Calculated properties

## BiSb3Te6 in Pm, sheet, 1 layer
PBE+D3(BJ) results
energy of cleavage: 0.46 J m⁻²

## MgNb$_{2}$O$_{9}$PbSr$_{2}$ in P$\bar{3}$m1
r2SCAN+rVV10 results
volume: 12.8 Å^3/atom

## CN$_{2}$Zr$_{3}$ in P$\bar{3}$m1
optB88-vdW results
remark: doubtful: it includes the strain energy of another functional's geometry
formation energy per atom: -1.69 eV/atom

## C$_{2}$N$_{3}$Ti$_{5}$ in C2/m, B replacing N (site 1 of 2), x_B = 4.76%
r²SCAN results
cell length a: 10.02 Å
unit-cell parameter b: 3.021 Å
c-axis lattice parameter: 7.415 Å
average distance from the dopant site to its 6 nearest neighbors: 2.159 Å
change in average atomic volume: 0.496 %

## cadmium selenide, (10$\bar{1}$0) thin film, roughly 15 Å in thickness, outermost Se sites occupied by Te
HSE results
EA: 4.11 eV

## GeNi$_{4}$Si in Pmn2$_{1}$
LDA results
remark: doubtful: it includes the strain energy of another functional's geometry
formation energy per atom: -0.44 eV/atom

## Ga$_{2}$GePbTe$_{2}$ in C2/m, nanosheet, 2-layer stack
LDA results
electron work function: 4.37 eV

## Ru$_{3}$Ta in Pm$\bar{3}$m, neutral Ru on the Ta site, 32-atom host supercell, Ru-rich regime
PET-OMAD-S (machine-learned potential) results
E$_{form}$: 0.68 eV